When AlInGa4N6 (Cmm2) is calculated with DFT-r2SCAN (remark: doubtful: it includes the strain energy of another functional's geometry), the enthalpy of mixing ΔH_mix from the Fmm2 end members AlGa₂N₃ and InGa₂N₃ is 17.87 meV atom⁻¹.